{"formula": "orthorhombic RbSrCl3 (rubidium strontium chloride)", "sg": "Pnma", "case": "(001) facet, t_film = 7.6 Å", "xc": "rev-vdW-DF2", "EA [eV]": 2.5}
{"formula": "tetragonal Sr-Rh-Zn compound SrRh2Zn2", "sg": "I4/mmm", "case": "(100) facet, t_film = 10.6 Å", "xc": "PBEsol", "WF [eV]": 4.0}
{"formula": "cubic Ir2Si (iridium silicide)", "sg": "Fm-3m", "xc": "HSE06", "remark": "doubtful: it includes the strain energy of another functional's geometry", "formation enthalpy [eV atom⁻¹]": -0.6}
{"formula": "rhombohedral Ta-Nb-Co compound TaNb2Co9", "sg": "R-3m", "case": "(0001) facet, t_film = 18.5 Å", "xc": "PBEsol", "WF [eV]": 4.9}